DFT results

At the hybrid DFT (HSE06) level, LaPd4Al (space group Cmmm) shows a near-Fermi-level density of states (DOS, window half-width ≈ 0.4 eV) of 0.280 states/eV per atom.

According to r2SCAN+SOC, a gallium dopant on an aluminum site (next to 4 Al and 8 Pt) in Pt₄CuAl₃ (space group C2/m) (1 in 12) has a near-Fermi-level density of states (DOS, window half-width ≈ 0.4 eV) of 0.230 states/eV per atom.

According to r2SCAN+SOC, a tungsten dopant on a vanadium site (site 2 of 4) in Nb₃V₈Al (space group P3m1) (1 in 24) has a near-Fermi-level density of states (DOS, window half-width ≈ 0.4 eV) of 1.066 states/eV per atom.

At the hybrid DFT (HSE06) level, a neutral hydrogen interstitial in ZrNbMoN₃ (space group P-3m1) (48-atom cell) shows a near-Fermi-level density of states (DOS, window half-width ≈ 0.4 eV) of 0.299 states/eV per atom.